formula, system, theory, remark, result
Cr at the coincidence interface of Mo(110) with Si-terminated 3C-SiC(111), "one solute atom per 0.84 nm², matched at 6:5 surface cells, rotated by 19.5°, SiC strained by 2.3% and 0.2%", DFT (r2SCAN), "this method missed its lab check; an idealized interface, with no sites tried inside the SiC; includes a transfer of charge that parted faces wouldn't have", Rice-Wang change in the work of separation per solute atom (negative if embrittling) (solute on the SiC fracture surface) -0.20 eV; change in the work of separation per area (solute on the SiC fracture surface) -0.04 J/m²
Ar at the coincidence interface of Cu(111) with N-terminated TiN(111), "one solute atom per 0.66 nm², matched at 4:3 surface cells, rotated by 30°, TiN strained by -2.4% and -2.4%", DFT (PBEsol), "the same calculation in r2SCAN missed its lab check; an idealized interface, with no sites tried inside the TiN", Rice-Wang change in the work of separation per solute atom (negative if embrittling) (solute on the TiN fracture surface) -5.21 eV
Ni-doped Σ17(410)[001] symmetric tilt grain boundary in fcc Cu, solute coverage of one atom per 0.79 nm², DFT (r2SCAN), only its sign was checked against measurements, Rice-Wang change in the work of separation per solute atom (negative if embrittling) (solute at its most stable site on either fracture surface) -0.01 eV; change in the work of separation per area (solute at its most stable site on either fracture surface) 0.00 J/m²
Ti substituting for Sc at the coincidence interface of Al3Sc(111) with Ti-terminated TiN(111), "area per solute 0.87 nm², supercell with 1:4 surface cells, rotation angle 0°, in-plane strains in TiN of -3.4% and -3.4%", DFT (r2SCAN), "this method missed its lab check; an idealized interface, with no sites tried inside the TiN; the conductor would break within itself first", Rice-Wang change in the work of separation per solute atom (negative if embrittling) (solute on the TiN fracture surface) 3.10 eV; change in the work of separation per area (solute on the TiN fracture surface) 0.57 J/m²
Mn segregated to the coincidence interface between Rh(111) and Ti(0001), "area per solute 1.00 nm², surface cell ratio 16:13, relative rotation 13.9°, residual Ti strain 1.6% / 1.6%", RPBE, "the same calculation in r2SCAN missed its lab check; an idealized interface, with no sites tried inside the Ti; the conductor would break within itself first", Rice-Wang change in the work of separation per solute atom (negative if embrittling) (solute on the Ti fracture surface) 1.21 eV
interfacial Mg at coincident Cu(111)/w-AlN(000-1) (N-terminated), "area per solute 0.72 nm², supercell with 13:9 surface cells, rotation angle 13.9°, in-plane strains in AlN of -2.2% and -2.2%", DFT (r2SCAN), "this method missed its lab check; an idealized interface, with no sites tried inside the AlN; the cell's two interfaces act on each other across the thin layer; the fracture surfaces are metastable; the conductor would break within itself first", Rice-Wang change in the work of separation per solute atom (negative if embrittling) (solute on the Cu fracture surface) 0.84 eV; change in the work of separation per area (solute on the Cu fracture surface) 0.19 J/m²
Mn substituting for Al at the coincidence interface of Al-terminated θ-CuAl2(001) with TiN(001), "area per solute 0.72 nm², supercell with 1:4 surface cells, rotation angle 0°, in-plane strains in TiN of 0.3% and 0.3%", RPBE, "the same calculation in r2SCAN missed its lab check; an idealized interface, with no sites tried inside the TiN", Rice-Wang change in the work of separation per solute atom (negative if embrittling) (solute on the CuAl2 fracture surface) 0.20 eV
"interfacial Ge in the Cu(111)/N-TaN(0001) coincidence interface (N-terminated TaN, WC structure type)", "area per solute 0.66 nm², supercell with 4:3 surface cells, rotation angle 30°, in-plane strains in TaN of -0.6% and -0.6%", DFT (PBEsol), "the same calculation in r2SCAN missed its lab check; an idealized interface, with no sites tried inside the TaN; the fracture surfaces are metastable", Rice-Wang change in the work of separation per solute atom (negative if embrittling) (solute on the Cu fracture surface) -0.71 eV
P substituting for W at the tetragonal WSi2(110)/Ta-terminated WC-type TaN(0001) coincidence interface, "area per solute 0.71 nm², supercell with 4:9 surface cells, rotation angle 0.2°, in-plane strains in TaN of 3.1% and 2.3%", DFT (r2SCAN), "this method missed its lab check; an idealized interface, with no sites tried inside the TaN; the host has moments that may be an artifact; the conductor would break within itself first", Rice-Wang change in the work of separation per solute atom (negative if embrittling) (solute on the WSi2 fracture surface) -0.89 eV; change in the work of separation per area (solute on the WSi2 fracture surface) -0.20 J/m²
atom of silver in place of silicon at the coincidence boundary between Si-terminated (111) CoSi2 and Ta-terminated (0001) TaN of the WC structure type, "area per solute 0.86 nm², supercell with 7:12 surface cells, rotation angle 10.9°, in-plane strains in TaN of -2.2% and -2.2%", DFT (r2SCAN), "this method missed its lab check; an idealized interface, with no sites tried inside the TaN; the conductor would break within itself first", Rice-Wang change in the work of separation per solute atom (negative if embrittling) (solute on the CoSi2 fracture surface) -0.53 eV; change in the work of separation per area (solute on the CoSi2 fracture surface) -0.10 J/m²
substitutional Mn on the Ni sublattice at the NiAl(110)/bcc Ta(110) coincidence interface, "area per solute 0.70 nm², surface cell ratio 2:3, relative rotation 0°, residual Ta strain 0.1% / 0.1%", DFT (PBEsol), "the same calculation in r2SCAN missed its lab check; an idealized interface, with no sites tried inside the Ta; the conductor would break within itself first", Rice-Wang change in the work of separation per solute atom (negative if embrittling) (solute on the Ta fracture surface) 1.19 eV
W at the coincidence interface of Ir(111) with bcc Ta(110), "one solute atom per 0.77 nm², matched at 6:5 surface cells, rotated by 19.5°, Ta strained by 0.8% and -1.3%", DFT (PBEsol), "the same calculation in r2SCAN missed its lab check; an idealized interface, with no sites tried inside the Ta; the conductor would break within itself first", Rice-Wang change in the work of separation per solute atom (negative if embrittling) (solute on the Ir fracture surface) -0.44 eV
"interfacial Sn in the Mo(110)/Ta-TaN(0001) coincidence interface (Ta-terminated TaN, WC structure type)", "area per solute 1.05 nm², supercell with 15:14 surface cells, rotation angle 0.4°, in-plane strains in TaN of 1.4% and -0.7%", RPBE, "the same calculation in r2SCAN missed its lab check; an idealized interface, with no sites tried inside the TaN", Rice-Wang change in the work of separation per solute atom (negative if embrittling) (solute on the TaN fracture surface) -1.54 eV
P replacing Sc at the coincidence interface between Al3Sc(111) and Ru(0001), "area per solute 0.87 nm², surface cell ratio 3:13, relative rotation 16.1°, residual Ru strain 2.7% / 2.7%", DFT (PBEsol), "the same calculation in r2SCAN missed its lab check; an idealized interface, with no sites tried inside the Ru; the conductor would break within itself first", Rice-Wang change in the work of separation per solute atom (negative if embrittling) (solute on the Al3Sc fracture surface) 0.85 eV
Cu on Co sites at the coincidence-matched interface of Ta-terminated WC-type TaN(0001) with B20 CoSi(001), "area per solute 1.54 nm², supercell with 8:21 surface cells, rotation angle 0°, in-plane strains in TaN of -0.5% and -1.5%", RPBE, "the same calculation in r2SCAN missed its lab check; an idealized interface, with no sites tried inside the TaN; the interface was relaxed in a higher electronic state; the host has moments that may be an artifact; the conductor would break within itself first", Rice-Wang change in the work of separation per solute atom (negative if embrittling) (solute on the CoSi fracture surface) -0.45 eV
substitutional Ru on the Co sublattice at the Σ5 (310)/[001] STGB in fluorite CoSi2, solute coverage of one atom per 0.89 nm², DFT (r2SCAN), not checked against measurements; the host has moments that may be an artifact; the fracture surfaces are metastable, Rice-Wang change in the work of separation per solute atom (negative if embrittling) (solute left where the cleavage finds it) 0.13 eV; change in the work of separation per area (solute left where the cleavage finds it) 0.02 J/m²; free-surface segregation energy from a substitutional site in bulk CoSi2 (negative if bound) (solute left where the cleavage finds it) -1.21 eV